When Sb2Te3 (rhombohedral, R-3m) is measured, the formation enthalpy is -56.5 kJ/mol (298 K). According to LAK, diantimony tritelluride (space group Pnma) (remark: doubtful: it includes the strain energy of another functional's geometry) has a formation energy of 0.0 eV per atom.

At the SevenNet-0 (machine-learned potential) level, CeHfO₄ (cerium hafnium oxide) (space group C2/c) shows a formation energy of -3.5 eV per atom.

According to RPBE, HfZrTi2O8 (space group Cm) (remark: doubtful: it includes the strain energy of another functional's geometry) has a formation energy of -3.1 eV per atom.

At the DFT-LDA level, ordered MgMnS₀.₅Se₀.₅Te (space group P4mm) (remark: not the ground state; doubtful: it includes the strain energy of another functional's geometry) shows a formation energy of -0.5 eV per atom.

At the GGA-PBEsol level, GeSn5N8 (space group Pm) (remark: doubtful: it includes the strain energy of another functional's geometry) shows a formation energy of 0.2 eV per atom.

At the WC level, AuAg2CuIn (space group R3m) (remark: doubtful: it includes the strain energy of another functional's geometry) shows a formation energy of 0.1 eV per atom.

At the DFT-LDA level, intermetallic Ag₂CoSn (space group Fm-3m) (remark: doubtful: it includes the strain energy of another functional's geometry) shows a formation energy of 0.5 eV per atom.

According to DFT-LDA, Co5Ni3SiGe3 (space group P3m1) (remark: doubtful: it includes the strain energy of another functional's geometry) has a formation energy of -0.3 eV per atom.